Simulation summary

With DFT (PBE), we obtain for ScMo2Cr (space group P2/m) (+1% biaxial strain in the (100) plane) a cell volume per atom of 16 Å³/atom.
Calculations on the cesium lead tin bromide Cs2PbSnBr6 (space group #225) with DFT (r2SCAN) yield a cell volume per atom of 41 Å³/atom.